First-principles data

r2SCAN+rVV10 run on 2×1-reconstructed Si(100) surface with each dimer atom capped by a single hydrogen atom, reaction Si-H* + TaCl5 → Si-TaCl4* + HCl (ligand exchange on a hydrogen-ended surface), in-plane supercell area of 1.18 nm² finished: H-Cl distance at the transition state (a bond that the reaction forms) = 1.39 Å, Ta-Si distance at the transition state (a bond that the reaction forms) = 2.78 Å, Si-H distance at the transition state (a bond that the reaction breaks) = 2.06 Å, Ta-Cl distance at the transition state (a bond that the reaction breaks) = 2.80 Å
r2SCAN+rVV10 run on a-SiO2 surface, OH coverage 4.1 nm⁻², reaction O-H* + O-ZrCl3* → (O)2ZrCl2* + HCl (later ligand exchange; following O-H* + ZrCl4 → O-ZrCl3* + HCl; the grafted Zr is bonded to one O and one OH of the surface), A = 1.45 nm² per surface cell (remark: one patch of a glass that a learned potential made; the saddle may be that of another motion) finished: H-Cl distance at the transition state (a bond that the reaction forms) = 1.35 Å, O-H distance at the transition state (a bond that the reaction breaks) = 1.64 Å, Zr-Cl distance at the transition state (a bond that the reaction breaks) = 2.90 Å, lower bound on the transition state's imaginary frequency = 39 cm-1
r2SCAN+rVV10 run on TiN(111) surface with 1 ML of NH at the lattice positions of the next N layer, reaction N-H* + MoO2Cl2 → N-MoO2Cl* + HCl, A = 0.93 nm² per cell finished: H-Cl distance at the transition state (a bond that the reaction forms) = 1.52 Å, Mo-N distance at the transition state (a bond that the reaction forms) = 1.97 Å, N-H distance at the transition state (a bond that the reaction breaks) = 1.52 Å, lower bound on the transition state's imaginary frequency = 922 cm-1
r2SCAN+rVV10 run on 2×1-reconstructed Ge(100) with both atoms of each dimer terminated by one H apiece, reaction Ge-H* + BCl3 → Ge-BCl2* + HCl, A = 1.28 nm² per cell finished: H-Cl distance at the transition state (a bond that the reaction forms) = 1.57 Å, B-Ge distance at the transition state (a bond that the reaction forms) = 2.22 Å, Ge-H distance at the transition state (a bond that the reaction breaks) = 1.96 Å, lower bound on the transition state's imaginary frequency = 638 cm-1
r2SCAN+rVV10 run on amorphous HfO2 with 6.7×10¹⁴ OH/cm², reaction O-H* + HfCl4 → O-HfCl3* + HCl, A = 1.19 nm² per cell (remark: one patch of a glass that a learned potential made) finished: H-Cl distance at the transition state (a bond that the reaction forms) = 1.43 Å, Hf-O distance at the transition state (a bond that the reaction forms) = 1.88 Å, O-H distance at the transition state (a bond that the reaction breaks) = 1.39 Å, Hf-Cl distance at the transition state (a bond that the reaction breaks) = 2.79 Å, lower bound on the transition state's imaginary frequency = 218 cm-1, zero-point correction to the transition-state energy (relative to the separated reactants) = -0.06 eV
r2SCAN+rVV10 run on amorphous TiO2 with 4.1×10¹⁴ OH/cm², reaction O-H* + MoOCl4 → O-MoOCl3* + HCl, A = 1.46 nm² per cell (remark: one patch of a glass that a learned potential made) finished: H-Cl distance at the transition state (a bond that the reaction forms) = 1.54 Å, Mo-O distance at the transition state (a bond that the reaction forms) = 1.90 Å, O-H distance at the transition state (a bond that the reaction breaks) = 1.24 Å, Mo-Cl distance at the transition state (a bond that the reaction breaks) = 2.75 Å, lower bound on the transition state's imaginary frequency = 870 cm-1, zero-point correction to the transition-state energy (relative to the separated reactants) = -0.09 eV
r2SCAN+rVV10 run on amorphous-like RuO2 layer on Ru(0001) with 3.8 surface OH per nm² (modelling Ru's native oxide), reaction O-H* + MoOCl4 → O-MoOCl3* + HCl, A = 1.57 nm² per cell (remark: its electronic state is in doubt; one patch of a glass that a learned potential made; other bonds change too) finished: H-Cl distance at the transition state (a bond that the reaction forms) = 1.47 Å, Mo-O distance at the transition state (a bond that the reaction forms) = 1.87 Å, O-H distance at the transition state (a bond that the reaction breaks) = 1.35 Å, Mo-Cl distance at the transition state (a bond that the reaction breaks) = 2.70 Å, lower bound on the transition state's imaginary frequency = 897 cm-1, zero-point correction to the transition-state energy (relative to the separated reactants) = -0.13 eV
r2SCAN+rVV10 run on Si0.5Ge0.5(100)-(2×1) slab with one H adsorbed on each atom of the surface dimers, reaction Ge-H* + SiH2Cl2 → Ge-SiH2Cl* + HCl, A = 1.22 nm² per cell (remark: one random arrangement of the alloy) finished: H-Cl distance at the transition state (a bond that the reaction forms) = 1.87 Å, Si-Ge distance at the transition state (a bond that the reaction forms) = 2.73 Å, Ge-H distance at the transition state (a bond that the reaction breaks) = 1.80 Å, Si-Cl distance at the transition state (a bond that the reaction breaks) = 2.77 Å, lower bound on the transition state's imaginary frequency = 533 cm-1
r2SCAN+rVV10 run on a-InGaZnO4 surface, OH coverage 6.9 nm⁻², reaction O-ZrCl3* + H2O → O-ZrCl2(OH)* + HCl (co-reactant's ligand exchange; following O-H* + ZrCl4 → O-ZrCl3* + HCl; the grafted Zr is bonded to one O and one OH of the surface), A = 1.16 nm² per surface cell (remark: one patch of a glass that a learned potential made; other bonds change too; the reference surface relaxed to a lower form) finished: H-Cl distance at the transition state (a bond that the reaction forms) = 1.33 Å, Zr-O distance at the transition state (a bond that the reaction forms) = 1.98 Å, O-H distance at the transition state (a bond that the reaction breaks) = 1.68 Å, Zr-Cl distance at the transition state (a bond that the reaction breaks) = 3.31 Å, lower bound on the transition state's imaginary frequency = 33 cm-1
r2SCAN+rVV10 run on hydroxylated rutile SnO2(110), with 4.7 terminal OH and 4.7 bridging OH per nm², reaction O-H* + MoO2Cl2 → O-MoO2Cl* + HCl (first ligand exchange), 1.29 nm² cell (remark: sensitive to the slab's thickness) finished: H-Cl distance at the transition state (a bond that the reaction forms) = 1.32 Å, Mo-O distance at the transition state (a bond that the reaction forms) = 1.97 Å, O-H distance at the transition state (a bond that the reaction breaks) = 1.70 Å, Mo-Cl distance at the transition state (a bond that the reaction breaks) = 3.08 Å, lower bound on the transition state's imaginary frequency = 799 cm-1
r2SCAN+rVV10 run on bixbyite Y2O3(111) with a bridging hydroxyl coverage of 3.1 OH/nm², reaction O-H* + HfCl4 → O-HfCl3* + HCl (first ligand exchange), A = 1.94 nm² per surface cell (remark: the saddle may be that of another motion) finished: H-Cl distance at the transition state (a bond that the reaction forms) = 1.29 Å, Hf-O distance at the transition state (a bond that the reaction forms) = 1.92 Å, O-H distance at the transition state (a bond that the reaction breaks) = 2.61 Å, Hf-Cl distance at the transition state (a bond that the reaction breaks) = 2.90 Å, lower bound on the transition state's imaginary frequency = 189 cm-1
r2SCAN+rVV10 run on 4H-SiC(0001), with one OH on each top Si atom, reaction O-H* + MoCl5 → O-MoCl4* + HCl, 0.98 nm² cell (remark: on the hexagonally stacked one of this polytype's two terraces) finished: H-Cl distance at the transition state (a bond that the reaction forms) = 1.42 Å, Mo-O distance at the transition state (a bond that the reaction forms) = 1.87 Å, O-H distance at the transition state (a bond that the reaction breaks) = 1.34 Å, Mo-Cl distance at the transition state (a bond that the reaction breaks) = 3.37 Å, lower bound on the transition state's imaginary frequency = 86 cm-1, zero-point correction to the transition-state energy (relative to the separated reactants) = -0.12 eV